First-principles data

r2SCAN+rVV10 gives a (110)-oriented surface of rubidium hexachlorostannate (No. 225) (outermost layer 2 Cl, subsurface Rb2SnCl2) an energy of occupied surface states above the valence band maximum of 0.14 eV and an isotropic surface stress f (tensile positive) of 0.0 N/m.